Simulation summary

- AsSeCl [P3m1], sheet, 2 layers: r2SCAN+D3(BJ) (remark: doubtful) ionization energy 4.66 eV
- indium tin antimonide InSnSb₂ [R-3m, no. 166], Ga-on-In substitution, 1 out of 7: r2SCAN+SOC (remark: doubtful: it includes the strain energy of another functional's geometry) substitution energy 0.35 eV
- Sr-Mg-Pd compound SrMgPd₂ [R-3m, no. 166], (11-20) surface, 4.5 Å thick film: DFT-HSE06 density of states within about 0.2 eV of the Fermi level 0.410 states/eV per atom
- lutetium iron germanide LuFe₄Ge₂ [P4₂/mnm, no. 136], (100) surface, 3.5 Å thick film: HSE12 net magnetic moment 1.61 μB/atom
- K₃TaSeTe₃ [R3m, no. 160], neutral antisite Ta on the Te sublattice, 32 atoms per supercell, pure elements as reference: DFT-HSE06 formation energy 7.19 eV
- Sr-Y-Rh compound SrY₄Rh₅ [P4/mmm, no. 123], (110) surface, 7.2 Å thick film: DFT-r2SCAN work function 3.57 eV
- manganese palladium phosphide MnPdP [P4/nmm, no. 129], (100) surface, 3.6 Å thick film: DFT-r2SCAN mean distance to the nearest neighbour 2.426 Å, distance between the film's outermost nuclei 2.309 Å, shortest distance between two atoms 2.423 Å
- Y-Cu-Ga compound Y₂Cu₃Ga₂ [C2/m, no. 12]: DFT-PBEsol density of states within about 0.4 eV of the Fermi level 0.536 states/eV per atom, shear modulus (Hill average) 42.44 GPa, Young's modulus (Hill average) 110.8 GPa, Poisson's ratio (Hill average) 0.305, longitudinal speed of sound in a polycrystal 4.662 km/s, transverse speed of sound in a polycrystal 2.469 km/s
- Pb2HgS3 [C2/m], (100) surface, 6.0 Å film: DFT-r2SCAN surface energy 0.54 J/m2
- Fe5PtPdNi3 [Amm2]: PBEsol+DMFT largest lasting moment of a d shell in the paramagnet 2.444 μB, largest instantaneous moment of a d shell 2.703 μB
- Ta₂WSe₄Te₂ [P3m1, no. 156], P-on-Te substitution (site 1 of 2), 1 out of 8: rVV10 substitution energy 0.11 eV
- Ti4SiC2Sb [P-6m2], (11-20) surface, 6.2 Å film: DFT-r2SCAN surface energy 1.93 J/m2
- ZrGe [Cmcm], (010) surface, 5.0 Å film: r2SCAN+SOC density of states within about 0.2 eV of the Fermi level 0.459 states/eV per atom
- ordered ScSe₀.₅S₀.₅(11-20) [P6₃/mmc, no. 194], 7.3 Å thick film: DFT-r2SCAN surface energy 1.14 J/m2
- MgHg₄SeTe₄ [Imm2, no. 44]: DFT-r2SCAN volume 33.7 Å³/atom
- Ti-Ni-Cu compound Ti₄NiCu [P4/mmm, no. 123]: MACE-MPA-0 (machine-learned potential) shear modulus (Hill average) 53.36 GPa, Young's modulus (Hill average) 142.8 GPa, elastic constant C11 208.7 GPa, elastic constant C12 95.73 GPa, elastic constant C13 132.1 GPa, elastic constant C33 187.9 GPa